formula; symmetry; theory; bulk modulus B [GPa]
Ba2MnO4; I4/mmm, #139; r2SCAN; 109
Zn2Ge3O8; P6_3mc, #186; r²SCAN+U; 175
Sr9Bi3N2; P-3m1; r²SCAN+rVV10; 36
RbPd3O6; C2/m; r2SCAN; 55
NaZn2AlS4; Pmn2_1, #31; r²SCAN+rVV10; 64
La3AsS6; Cmc2_1, #36; r²SCAN+rVV10; 47
ZrSnTe; P4/nmm, #129; r2SCAN; 88
ordered GeTe0.5S0.5; Pm, #6; r²SCAN+rVV10; 25
δ′-Ti2N; I41/amd; r2SCAN; 193
TaNb2C3; C2/m; r2SCAN; 321
MgAg3Sn; Cmcm; r²SCAN+rVV10; 84
SrIn5O8; F-43m, #216; r2SCAN; 134
Sc4P3Se; Cmmm, #65; r2SCAN; 100
U2IrC2; I4/mmm, #139; r2SCAN; 180
MgMnSe2; R-3m, #166; r2SCAN; 68
Ca6Rh2In; Immm; r2SCAN; 35
MoPd8; I4/mmm, #139; r2SCAN; 201
Zr2Se2S; C2/m; r2SCAN; 77
PrGaTe2; Cmcm, #63; r²SCAN+rVV10; 51
Hf5Bi4; I4/m, #87; r2SCAN; 58
Nd2RuAl3; P63/mmc; r²SCAN+rVV10; 96
Co2CrAl; Fm-3m, #225; r2SCAN; 216
CaAlSiH; P3m1, #156; r2SCAN; 58
Y2Hf2N3; C2/m, #12; r2SCAN; 166